When gaseous V(NtBu)Br3⁻ (doublet, anion of: tribromo(tert-butylimido)vanadium) is calculated with ωB97X-D3(BJ), the q_Hirshfeld(V) is 0.24 e, the q_Hirshfeld(NtBu) is -0.25 e, the Hirshfeld atomic charge of each Br is -0.32 e, the Hirshfeld spin population ρ_spin(V) is 1.07, the Hirshfeld spin on the t-butylimido ligand is -0.18 and the spin population (Hirshfeld) of each bromine atom is 0.04.
We ran ωB97X-D3(BJ) on gaseous V(NtBu)H3 (name: (tert-butylimido)trihydridovanadium) and found that its q_Hirshfeld(V) is 0.41 e, its q_Hirshfeld(NtBu) is -0.04 e and its Hirshfeld partial charge of each terminal H ligand at the V center is -0.12 e.